Computed values

| Compound | Space group | Method | Result |
|---|---|---|---|
| RbMg(CO3)F | P-62m, no. 189 | r2SCAN | largest longitudinal e 0.09 C/m²; largest longitudinal d 1.2 pC/N; largest shear d 2.4 pC/N; size of hydrostatic d 0.0 pC/N; largest longitudinal g 18.6 mV m/N; largest thickness coupling k2 0.1 % |
| 8H-silicon carbide | P63mc, no. 186 | r2SCAN | largest longitudinal e 0.03 C/m²; largest longitudinal d 0.1 pC/N; largest shear d 0.2 pC/N; size of hydrostatic d 0.0 pC/N; largest longitudinal g 0.9 mV m/N; largest thickness coupling k2 0.0 % |
| ordered W0.875Mo0.125Se2 | P-6m2, no. 187 | r2SCAN+rVV10 and r2SCAN | largest longitudinal e 0.02 C/m²; largest longitudinal d 0.1 pC/N; largest shear d 0.3 pC/N; size of hydrostatic d 0.0 pC/N; largest longitudinal g 1.0 mV m/N; largest thickness coupling k2 0.0 % |
| copper gold indium sulfide CuAuIn2S4 | Fmm2, no. 42 | r2SCAN | largest longitudinal e 0.58 C/m²; largest longitudinal d 8.4 pC/N; largest shear d 14.6 pC/N; size of hydrostatic d 8.1 pC/N; largest longitudinal g 83.4 mV m/N; largest thickness coupling k2 4.6 % |
| BaAg2SnSe2S2 | C2, no. 5 | r2SCAN+rVV10 and r2SCAN | largest longitudinal e 0.18 C/m²; largest longitudinal d 5.5 pC/N; largest shear d 10.4 pC/N; size of hydrostatic d 1.0 pC/N; largest longitudinal g 51.0 mV m/N; largest thickness coupling k2 0.5 % |
| barium calcium indium oxide BaCa2In6O12 | P-6, no. 174 | r2SCAN | largest longitudinal e 0.26 C/m²; largest longitudinal d 2.0 pC/N; largest shear d 4.0 pC/N; size of hydrostatic d 0.0 pC/N; largest longitudinal g 13.9 mV m/N; largest thickness coupling k2 0.2 % |
| Zn3TeS2 | Cc, no. 9 | r2SCAN | largest longitudinal e 0.03 C/m²; largest longitudinal d 0.3 pC/N; largest shear d 0.5 pC/N; size of hydrostatic d 0.3 pC/N; largest longitudinal g 3.4 mV m/N; largest thickness coupling k2 0.0 % |
| thulium formate (Tm(HCO2)3) | R3m, no. 160 | r2SCAN | largest longitudinal e 0.33 C/m²; largest longitudinal d 4.3 pC/N; largest shear d 8.5 pC/N; size of hydrostatic d 1.5 pC/N; largest longitudinal g 61.7 mV m/N; largest thickness coupling k2 1.1 % |
| AgCuZnSiTe4 | I-4, no. 82 | r2SCAN+rVV10 and r2SCAN | largest longitudinal e 0.04 C/m²; largest longitudinal d 0.9 pC/N; largest shear d 2.4 pC/N; size of hydrostatic d 0.0 pC/N; largest longitudinal g 7.6 mV m/N; largest thickness coupling k2 0.0 % |
| tellurium dioxide (TeO2) | Fdd2, no. 43 | r2SCAN | largest longitudinal e 1.69 C/m²; size of hydrostatic d 23.9 pC/N; largest longitudinal g 348 mV m/N; largest thickness coupling k2 35.8 %; largest shear thickness coupling k2 68.5 %; largest clamped film e31f 2.33 C/m² |
| europium(II) tetraborate (EuB4O7) | Pmn21, no. 31 | r2SCAN and HSE06 | largest longitudinal e 0.54 C/m²; largest longitudinal d 1.7 pC/N; largest shear d 2.6 pC/N; size of hydrostatic d 2.7 pC/N; largest longitudinal g 20.6 mV m/N; largest thickness coupling k2 1.1 % |
| potassium zinc arsenide KZnAs | P-6m2, no. 187 | r2SCAN+rVV10 and r2SCAN | largest longitudinal e 0.12 C/m²; largest longitudinal d 1.5 pC/N; largest shear d 2.9 pC/N; size of hydrostatic d 0.0 pC/N; largest longitudinal g 11.7 mV m/N; largest thickness coupling k2 0.1 % |
| zinc diphosphide (ZnP2) | Pna21, no. 33 | r2SCAN | largest longitudinal e 0.04 C/m²; largest longitudinal d 0.3 pC/N; largest shear d 0.6 pC/N; size of hydrostatic d 0.5 pC/N; largest longitudinal g 3.9 mV m/N; largest thickness coupling k2 0.0 % |
| MgZnS2 | Pna21 | r2SCAN | largest longitudinal e 0.41 C/m²; largest longitudinal d 5.9 pC/N; largest shear d 8.5 pC/N; size of hydrostatic d 0.1 pC/N; largest longitudinal g 82.0 mV m/N; largest thickness coupling k2 2.1 % |
| Ag2Al2TeS3 | C2 | r2SCAN | largest longitudinal e 0.34 C/m²; largest longitudinal d 6.2 pC/N; largest shear d 13.5 pC/N; size of hydrostatic d 2.0 pC/N; largest longitudinal g 81.7 mV m/N; largest thickness coupling k2 1.7 % |
| Al4CON2 | I-42m | r2SCAN | largest longitudinal e 0.40 C/m²; largest longitudinal d 1.2 pC/N; largest shear d 2.2 pC/N; size of hydrostatic d 0.0 pC/N; largest longitudinal g 14.8 mV m/N; largest thickness coupling k2 0.5 % |